According to transition-state theory on optB88-vdW//r2SCAN+rVV10 (no better than guessing on published processes), the initial uptake of MoCl5 after the inhibitor benzotriazole (100 Pa; a layer with a one-molecule gap in each cell wherever it stays) on bare W(110) against amorphous Si<sub>3</sub>N<sub>4</sub> having 4.3 NH<sub>2</sub> and 4.3 NH sites per nm² (precursor pressure of 10 Pa) (remark: r2SCAN+rVV10 missed its lab check on sticking probabilities; first steps on ideal surfaces, not a film's selectivity; one patch of a glass that a learned potential made; the slab has a lower form; this approach missed its lab check on selectivity; uptake on Si3N4 is rough; uptake on W(110) may be too high) has a log10 of the uptake rate on W(110) over that on Si3N4 (250 °C) of 0.0, a log10 of the uptake rate on W(110) over that on Si3N4 (400 °C) of 0.2 and a log10 of the uptake rate on W(110) over that on Si3N4 (550 °C) of 0.8.